crystal; system; functional; remark; result
unsupported (010) nanosheet comprising 6 cationic layers of m-HfO2 (P21/c); +1.5% equibiaxial strain, adsorbate-free; HSE06 on r²SCAN+rVV10 geometries; "not checked against measurements; the k-mesh can miss a band edge"; "average ionization potential of the two surfaces 8.95 eV; mean electron affinity of the two faces 3.51 eV; calculated VBM–CBM gap (counting any surface states) 5.5 eV"
free-standing (110) slab of tetragonal (P42/nmc) Hf0.5Zr0.5O2 with 6 cation layers; hkl for a 3.6 × 3.6 × 5.2 Å cell, Hf/Zr planes alternating, 2 × (O → 2 F) per face per 26 Å²; one-shot HSE06 on r²SCAN+rVV10 orbitals and geometries; "this method missed its lab check; it may have no barrier to the lower form; only metastable; the k-mesh can miss a band edge"; bulk-referenced ionization potential (average of the two surfaces) 9.03 eV
anatase TiO2 (110) (bulk I41/amd, free-standing slab, 10 cation layers); nothing adsorbed on either face; one-shot HSE06 on r²SCAN+rVV10 orbitals and geometries; "this method missed its lab check; the k-mesh can miss a band edge"; bulk-referenced ionization potential (average of the two surfaces) 7.96 eV
free-standing wurtzite (P6_3mc) ZnO(10-10) slab with 6 cation layers; 2×1 supercell, 5 H2O adsorbed on each surface per 34 Å² cell; one-shot HSE06 on r²SCAN+rVV10 orbitals and geometries; "not checked against measurements; some molecules are loosely bound and turn easily; sensitive to the arrangement of H; the k-mesh can miss a band edge"; "average ionization potential of the two surfaces 7.42 eV; mean electron affinity of the two faces 4.51 eV; calculated VBM–CBM gap (counting any surface states) 2.9 eV"
a free-standing (101) film of 8 cation layers cut from polar orthorhombic (Pca21) ZrO2; polar axis c, at +1.5% biaxial strain, bare; r²SCAN+rVV10; "not checked against measurements; it may have no barrier to the lower form; only metastable; the k-mesh can miss a band edge"; "ionization potential of the positively poled surface 5.39 eV; ionisation energy at the polarisation's negative face 6.65 eV; electron affinity (positive polarization face) 1.93 eV; electron affinity of the negative polar surface 3.18 eV; calculated VBM–CBM gap (counting any surface states) 3.5 eV"
free-standing (101) slab of tetragonal (P42/nmc) Hf0.5Zr0.5O2 with 6 cation layers; indexed on a 3.6 × 3.6 × 5.2 Å cell, Hf and Zr in alternate planes, bare, doped with 1 Sr for Hf and 1 O vacancy per 45 Å² cell, dopants in the outermost cation layer; r²SCAN+rVV10; "not checked against measurements; the doped film is only metastable; the k-mesh can miss a band edge"; "E_vac − E_VBM at the surface closest to the dopants 6.35 eV; ionization potential on the side away from the dopants 6.64 eV; electron affinity of the surface near the dopants 2.48 eV; E_vac − E_CBM at the far surface 2.77 eV; calculated VBM–CBM gap (counting any surface states) 3.9 eV"
free-standing (110) film of 8 cation layers cut from zinc blende (F-43m) AlN; indexing cell: 4.4 × 4.4 × 4.4 Å, adsorbates: none; r²SCAN+rVV10; "the same calculation in HSE06 missed its lab check; the k-mesh can miss a band edge"; bulk-referenced ionization potential (average of the two surfaces) 6.47 eV
a free-standing (110) film of 5 cation layers cut from zinc blende (F-43m) GaN; indexed on a 4.5 × 4.5 × 4.5 Å cell, bare; HSE06 on r²SCAN+rVV10 geometries; "this method missed its lab check; the k-mesh can miss a band edge"; bulk-referenced ionization potential (average of the two surfaces) 6.66 eV
a free-standing (100) film of 6 cation layers cut from polar orthorhombic (Pca21) ZrO2; polar axis c, 1×2 cell, bare, doped with 1 Al for Zr and 1 interstitial H per 51 Å² cell, dopants in the middle layers; r²SCAN+rVV10; "not checked against measurements; the doped film is only metastable; the k-mesh can miss a band edge"; "IP (surface with the higher vacuum level) 7.58 eV; IE (lower-E_vac face) 7.52 eV; electron affinity referenced to the higher of the slab's two vacuum levels 3.57 eV; EEA on the low-vacuum-level side of the slab 3.51 eV; calculated VBM–CBM gap (counting any surface states) 4.0 eV"
isolated MgO(210) slab of 16 cation planes built from the B1 (Fm-3m) phase; nothing adsorbed on either face; r²SCAN+rVV10; "the same calculation in HSE06 missed its lab check; the k-mesh can miss a band edge"; bulk-referenced ionization potential (average of the two surfaces) 5.61 eV
a free-standing (001) film of 6 cation layers cut from polar orthorhombic (Pca21) HfO2; polar axis c, 1×2 cell, with 2 × (OH⁻ added on the positive face and H⁺ added on the negative face), doped with 2 La for Hf and 1 O vacancy per 52 Å² cell, dopants in the outermost cation layer at the polarization's negative face; r²SCAN+rVV10; "not checked against measurements; includes a lasting rearrangement of the host; sensitive to the arrangement of H; the k-mesh can miss a band edge"; "ionization potential of the positively poled surface 6.68 eV; ionisation energy at the polarisation's negative face 5.17 eV; electron affinity (positive polarization face) 2.41 eV; electron affinity of the negative polar surface 0.90 eV; calculated VBM–CBM gap (counting any surface states) 4.3 eV"
isolated slab of 6 cation layers cleaved from bulk α-Al2O3 (corundum, R-3c) along the (0001) plane; indexing cell: 4.8 × 4.8 × 13.0 Å, adsorbates: none; r²SCAN+rVV10; "the same calculation in HSE06 missed its lab check; the k-mesh can miss a band edge"; bulk-referenced ionization potential (average of the two surfaces) 6.79 eV
6-cation-layer CeO2(100) slab (fluorite, Fm-3m) in vacuum; nothing adsorbed on either face; r²SCAN+rVV10; "the same calculation in HSE06 missed its lab check; the k-mesh can miss a band edge"; bulk-referenced ionization potential (average of the two surfaces) 7.57 eV